Ti2NH2 (space group P-3m1) by anisotropic Eliashberg theory in PBEsol => critical temperature within the anisotropic Migdal–Eliashberg formalism 0.9 K